First-principles data

With optB86b-vdW, we obtain for Hf2Mn3Fe [R-3m, no. 166] (+2% uniaxial strain along [0001]) a N(E) within ~0.2 eV of EF of 0.984 states/eV per atom, a spin polarization P close to the Fermi level of -4.03 % and a highest spin moment of any atom of 1.430 μ_B.

With hybrid DFT (HSE06), we obtain for A15 vanadium-gallium (+3.6% shear strain between [110] and [001]) (remark: doubtful: the cell isn't fully relaxed) a N(E) within ~0.2 eV of EF of 1.094 states/eV per atom, a strain-induced change in total energy of -2.702 meV/atom and a stress in shear of -1.795 GPa.

With SCAN, we obtain for ZrVSn [P4/nmm, no. 129] a N(E) within ~0.2 eV of EF of 0.500 states/eV per atom.

With SOGGA, we obtain for MgScTiCSn [Pmmm] (+1.5% uniaxial strain along [010]) a N(E) within ~0.2 eV of EF of 0.585 states/eV per atom, a strain-induced change in total energy of 2.074 meV/atom and a tension-positive uniaxial stress of 2.698 GPa.

With WC, we obtain for Sc3IrGa2Al3 [P-62m, no. 189] a N(E) within ~0.2 eV of EF of 0.368 states/eV per atom.

With hybrid DFT (HSE06), we obtain for RbMnSe2 [I-4m2, no. 119] a N(E) within ~0.2 eV of EF of 0.277 states/eV per atom, a spin polarization P close to the Fermi level of 100 % and a highest spin moment of any atom of 4.391 μ_B.

Calculations on ordered Zr0.25Ti0.75Si [Pm, no. 6] with hybrid DFT (HSE06) yield a N(E) within ~0.2 eV of EF of 0.201 states/eV per atom.

Calculations on Y3IrPd2Al3 [P-62m] with WC yield a N(E) within ~0.2 eV of EF of 0.668 states/eV per atom.

Calculations on Sr2MgIn3 [Cm, no. 8] with DFT-PBEsol yield a N(E) within ~0.2 eV of EF of 0.422 states/eV per atom, a G_Hill of 23.76 GPa, a Hill-averaged Young's modulus of 58.66 GPa, an unscreened plasma energy averaged over polarisation directions of 2.995 eV, an orientation-averaged ρλ product of 27.76 10⁻¹⁶ Ω m² and a ν_VRH of 0.234.

Calculations on ScZr3Al2 [P-4m2, no. 115] (on the lattice of ScZr3Sn2) with hybrid DFT (HSE06) yield a N(E) within ~0.2 eV of EF of 0.590 states/eV per atom.

Calculations on TaCu2Zn3 [P4/mmm] with vdW-DF2 yield a N(E) within ~0.2 eV of EF of 0.421 states/eV per atom, a G_Hill of 32.46 GPa, a Hill-averaged Young's modulus of 87.47 GPa, a stiffness matrix element C11 of 159.2 GPa, a stiffness matrix element C12 of 59.32 GPa and a stiffness matrix element C13 of 89.87 GPa.

With DFT (r2SCAN), we obtain for ScPt6Al [P4/mmm] a N(E) within ~0.2 eV of EF of 0.612 states/eV per atom.

With DFT-PBEsol, we obtain for YNiCdSi2 [I-4m2] a N(E) within ~0.2 eV of EF of 0.236 states/eV per atom, a G_Hill of 61.58 GPa, a Hill-averaged Young's modulus of 157.2 GPa, a stiffness matrix element C11 of 178.5 GPa, a stiffness matrix element C12 of 76.83 GPa and a stiffness matrix element C13 of 83.78 GPa.

Calculations on YMn2Ga2C [P4/mmm] (-3% uniaxial strain along [100]) with DFT (r2SCAN) yield a N(E) within ~0.2 eV of EF of 0.366 states/eV per atom, a spin polarization P close to the Fermi level of 35.16 %, a highest spin moment of any atom of 2.851 μ_B, a strain-induced change in total energy of 9.126 meV/atom and a tension-positive uniaxial stress of -6.578 GPa.

With DFT (r2SCAN), we obtain for SrAg3Ga [I4mm, no. 107] a N(E) within ~0.2 eV of EF of 0.449 states/eV per atom, an unscreened plasma energy averaged over polarisation directions of 4.631 eV, a basal-plane Drude plasma energy ħω_p of 5.036 eV, a Drude plasma frequency for light polarized along c of 3.689 eV, an orientation-averaged ρλ product of 16.12 10⁻¹⁶ Ω m² and a basal-plane resistivity scaling figure of merit (ρ0λ) of 13.55 10⁻¹⁶ Ω m².

With TPSS, we obtain for half-Heusler MnCoTe (-3% uniaxial strain along [111]) a N(E) within ~0.2 eV of EF of 0.423 states/eV per atom, a mean Fermi speed of 4.603 10⁵ m/s, a spin polarization P close to the Fermi level of 99.83 % and a highest spin moment of any atom of 3.563 μ_B.

With WC, we obtain for ordered Sn0.25Si0.25Ge0.5 [Fmm2, no. 42] (+4.5% biaxial strain in the (010) plane) a N(E) within ~0.2 eV of EF of 0.098 states/eV per atom.

With DFT-PBEsol, we obtain for Ag2ZnPbTe4 [I-4, no. 82] a N(E) within ~0.2 eV of EF of 0.226 states/eV per atom.

With optB88-vdW, we obtain for ordered Ta0.5Nb0.5W0.5Mo0.5 [P4mm, no. 99] a N(E) within ~0.2 eV of EF of 0.607 states/eV per atom and a mean Fermi speed of 7.201 10⁵ m/s.

With DFT-PBEsol, we obtain for BaLu3 [P4/mmm, no. 123] a N(E) within ~0.2 eV of EF of 1.556 states/eV per atom, a mean Fermi speed of 2.679 10⁵ m/s, a G_Hill of 18.14 GPa, a Hill-averaged Young's modulus of 45.36 GPa, a stiffness matrix element C11 of 67.59 GPa and a stiffness matrix element C12 of 1.11 GPa.

With GAM, we obtain for RuPt [P4/mmm, no. 123] (+6.75% shear strain between [100] and [001]) a N(E) within ~0.2 eV of EF of 1.616 states/eV per atom, a mean Fermi speed of 4.088 10⁵ m/s, a strain-induced change in total energy of 44.67 meV/atom and a stress in shear of 14.28 GPa.

With SG4, we obtain for VSe4 [P4/mcc, no. 124] a N(E) within ~0.2 eV of EF of 0.314 states/eV per atom, a G_Hill of 35.51 GPa, a Hill-averaged Young's modulus of 88.33 GPa, a stiffness matrix element C11 of 129.8 GPa, a stiffness matrix element C12 of 28.42 GPa and a stiffness matrix element C13 of 18.15 GPa.

With DFT (r2SCAN), we obtain for Ta2WTiC4 [Cmmm, no. 65] a N(E) within ~0.2 eV of EF of 0.297 states/eV per atom.

Calculations on BaCu2Al [R-3m, no. 166] (+0.75% uniaxial strain along [0001]) with DFT (r2SCAN) yield a N(E) within ~0.2 eV of EF of 0.474 states/eV per atom, a mean Fermi speed of 6.096 10⁵ m/s, a strain-induced change in total energy of 0.286 meV/atom and a tension-positive uniaxial stress of 0.614 GPa.